Hf$_3$Zn$_3$O (space group No. 227) / r²SCAN / bulk modulus 143 GPa
Sm2(CN2)3 (space group R-3c), (11-20) surface / r²SCAN / surface energy 0.6 J/m²
MgTa$_2$N$_4$ (space group No. 63) / G0W0 with spin-orbit coupling / computed band gap 1.2 eV
ScTa2O6 (space group P321), (10-10) surface / r²SCAN / surface energy 1.2 J/m²
Pb$_8$Ti$_7$WO$_{24}$ (space group No. 221) / HSE06 / largest atomic moment 0.32 μB / magnetisation 0.04 T
ScTe$_3$ (space group No. 63) / r2SCAN+rVV10 / density 6.34 g/cm³ / cohesive energy 3.74 eV/atom / states at Fermi level 0.234 per eV per atom
CsZnTl$_4$ (space group No. 63) / r²SCAN / bulk modulus 24 GPa
Zn$_2$Ta$_2$O$_7$ (space group No. 12) / HSE06 / computed least direct gap 5.28 eV / computed band gap with spin-orbit coupling 5.13 eV
MnAu$_4$ (space group No. 87) / r²SCAN / shear modulus 32 GPa / Young's modulus 90 GPa
Co$_2$NiGe$_2$ (space group No. 51), (012) surface plane, without spin polarization / PBEsol / surface energy 2.1 J/m²
Pb3TiO5 (space group Pmmn) / HSE06 / computed least direct gap 3.72 eV / computed band gap with spin-orbit coupling 3.20 eV
Ta2N (space group P4/nmm) / r²SCAN / density 15.86 g/cm³ / energy above competing phases 204 meV/atom / cohesive energy 7.73 eV/atom / states at Fermi level 0.50 per eV per atom [measured: Ta2N (P63/mmc): cohesive energy = 7.98 eV per atom (atomization enthalpy at 298 K, thermochemical cycle); Ta2N (hexagonal): density = 15.8 g/cm³]
RbFe$_2$P$_2$ (space group No. 139), Zn interstitial defect (Zn$_{\mathrm{i}}$) / r²SCAN / volume that one added Zn atom takes up 15.7 Å³ / change of the cell's net moment with one Zn atom added 0.43 μB
Ba$_6$ZrO$_8$ (space group No. 139) / r²SCAN / computed band gap 2.5 eV
GaAsO$_4$ (gallium(III) arsenate) (space group No. 65) / HSE06 / computed band gap 2.8 eV
Ba$_2$Sc$_2$O$_5$ (space group No. 55) / r²SCAN / depth of the self-trapped hole's level 1.35 eV / hole self-trapping energy 0.51 eV / depth of the level of a hole self-trapped on O 1.35 eV
Ca$_8$La$_8$Fe$_8$Sn$_7$SbO$_{48}$ (space group No. 1) / r2SCAN+U / bulk modulus 167 GPa
Gd12Al20O47S (space group P1) / r²SCAN (remark: the magnetic order is undecided) / largest atomic moment 6.87 μB / magnetisation 0.18 T / lead of parallel spins over the best other order -1 meV per magnetic atom
half-Heusler MnPtSn / r²SCAN / density 10.25 g/cm³ / energy above competing phases -17 meV/atom / cohesive energy 4.61 eV/atom
double perovskite NiMnSc$_2$O$_6$ / r2SCAN+U+rVV10 (remark: the magnetic order is undecided) / largest atomic moment 2.65 μB / magnetisation 0.60 T / lead of parallel spins over the best other order 0.0 meV per magnetic atom
HfZr (space group No. 187), (11-22) surface plane / r²SCAN / work function 3.6 eV
ZrCoGe (space group No. 62), (101) surface plane / r²SCAN / surface energy 1.7 J/m²
Eu$_2$CdTl (space group No. 225) / r2SCAN+rVV10 / density 8.72 g/cm³ / energy above competing phases -9 meV/atom / cohesive energy 2.61 eV/atom / states at Fermi level 0.72 per eV per atom
orthorhombic terbium manganite / r²SCAN / shear modulus 81 GPa / Young's modulus 209 GPa